Computed values

| Compound | Space group | Theory | ΔH_f [eV per atom] |
|---|---|---|---|
| La2AgAlTe5 | Cmc21 | r2SCAN+rVV10 | -1.18 |
| Np2Pu3NbN6 | C2/m | r2SCAN | -1.55 |